Calculated properties

formula	symmetry	system	functional	remark	result
polar Pca2₁ HfO₂ with cation-site fractions of 6.25% Y and 3.12% W	-	stress-free, one quasi-random Hf29Y2WO64 cell, lowest unconstrained path found for polarization reversal in 32 formula units	HSE06 on r2SCAN+rVV10 geometries	-	calculated band gap (at the transition state) 4.5 eV
all-amorphous HfO₂-on-SiO₂ stack	-	O vacancy with added 2 H (charge +4; 0.3 Å into the amorphous HfO2 from the interface; nearest its centre are H at 2.2 Å, O at 2.3 Å and O at 2.3 Å) in a stack	PBEsol on HSE06 geometries	atoms' shifts narrowly missed their lab check; one small model of the interface; includes a wider rearrangement of the stack; an unsure alignment; the passivant doesn't stay bonded at the defect	initial-state Hf 4f binding-energy shift caused by the defect (one atom 3.5 Å from the defect's centre) 0.83 eV; initial-state O 1s binding-energy shift caused by the defect (one atom 4.2 Å from the defect's centre) 0.91 eV; initial-state Hf 4f binding-energy shift caused by the defect (one atom 4.3 Å from the defect's centre) 0.79 eV; initial-state Si 2p binding-energy shift caused by the defect (one atom 4.6 Å from the defect's centre) 1.22 eV; initial-state Hf 4f binding-energy shift caused by the defect (one atom 4.7 Å from the defect's centre) 0.59 eV; initial-state O 1s binding-energy shift caused by the defect (one atom 5.3 Å from the defect's centre) 0.99 eV
w-aluminum nitride	-	As dopant on an Al site (As_Al), net spin 1 μB at charge -3 and 0 μB at charge -4	DFT-r2SCAN	one charge is never the lowest (negative U); an unsure charge correction; one charge would lose its carrier to a band; such values missed their lab check	emission width at 0 K (hole capture at charge -4) 0.49 eV
Ti(CH3)2Cp2 adsorbed on N/Ti-terminated TiN(100)	-	-	detailed balance with unit sticking on rev-vdW-DF2	this method missed its lab check on binding energies	log10 of the desorption rate constant in s⁻¹ (200 °C) 8.6; log10 of the desorption rate constant in s⁻¹ (300 °C) 10.0; log10 of the desorption rate constant in s⁻¹ (400 °C) 11.0
supported Sb_3 cluster on 1L HfS₂ (1T polytype)	-	unreacted with the surface	rev-vdW-DF2	the same calculation in r2SCAN+rVV10 missed its lab check	energy of the heaped or upright form less the flat-lying form 1.20 eV
C	Fd-3m	Mg on C's site next to interstitial H, charge +1, spin 1, about C3v symmetry	DFT-HSE06	-	net spin on all the C atoms 1.86 electrons; net spin on all the H atoms 0.04 electrons; net spin on all the Mg atoms 0.10 electrons
dissociation of adsorbed Si₂Cl₆ into adsorbed SiCl₂SiCl₃ and Cl on the I-covered, Si-terminated NbSi₂(101̄2) surface (5.2 I nm⁻²)	-	1.53 nm² cell	r2SCAN+rVV10//rev-vdW-DF2	the same calculation in rev-vdW-DF2 missed its lab check on clean surfaces' barriers; DFT didn't follow the whole path	activation barrier from the adsorbed reactant 1.34 eV; energy of the transition state relative to the gas-phase reactant 0.73 eV
rhodium (Rh)	Fm3̄m, No. 225	solute element Mn at the (111)-oriented free surface, unreconstructed, with the B step (close-packed, with a triangular microfacet), on the vicinal (332) surface with terraces 12.3 Å wide, one Mn per 8.0 Å of step, with Mn attached to the step as an adatom	DFT-PBEsol	-	magnetic moment of Mn 3.8 μB